Computed values

silicon carbide (SiC) in P6_3mc, hexagonal, (10-10) slab, 4H polytype, 16.0 Å slab, relaxed in the 1×1 cell, cut between atomic planes 0.89 Å apart, with Si and C outermost on both sides
functional: r2SCAN meta-GGA
remark: on a k-mesh that may miss the band edges
computed slab band gap including surface states: 0.91 eV

α-cristobalite SiO2(101) with 4.9 Si-CH3 per nm², recoil ejection of O from the surface, kick along the outward normal to the O atom, which has 2 O-Si bonds to the surface and lies 2.45 Å below the highest atom, 1.63 nm² cell at 0 K
functional: r2SCAN meta-GGA
remark: on a coarse k-mesh that may miss the band edges
computed band gap Eg of the slab prior to recoil: 6.76 eV

silicon (Si) in Fd-3m, cubic, cleavage along a (111) plane doped with Ti at Si sites, 1.95 Ti per nm² or 1 per 4 primitive cells of the plane, neutral cell, cut between atomic planes 2.36 Å apart, with Ti on the relaxed surface after cleaving
functional: r2SCAN meta-GGA
remark: may depend on the slab's thickness; on a k-mesh that may miss the band edges
computed slab band gap including surface states: 0.00 eV

bare α-Al2O3(0001), recoil ejection of O from the surface, kick 25° from the outward normal at a random open azimuth to the O atom, which has 3 O-Al bonds to the surface and lies 0.14 Å below the highest atom, 1.37 nm² cell at 0 K
functional: r2SCAN meta-GGA
remark: on a coarse k-mesh that may miss the band edges
computed band gap Eg of the slab prior to recoil: 5.41 eV

Si0.5Ge0.5(100)-(2×1), with one H on each dimer atom, then modified (H replaced by Cl: 6.5 per nm²), recoil ejection of Cl from the surface, kick along the outward normal to the Cl atom, which has 1 Cl-Ge bond to the surface and is outermost, 1.22 nm² cell at 0 K
functional: r2SCAN meta-GGA
remark: on a coarse k-mesh that may miss the band edges
computed band gap Eg of the slab prior to recoil: 1.50 eV

(10-10) face of GaN with no adsorbed species, recoil ejection of N from the surface, kick 25° from the outward normal at a random open azimuth to the N atom, which has 3 N-Ga bonds to the surface and is outermost, 0.99 nm² cell at 0 K
functional: r2SCAN meta-GGA
remark: on a coarse k-mesh that may miss the band edges
computed band gap Eg of the slab prior to recoil: 1.92 eV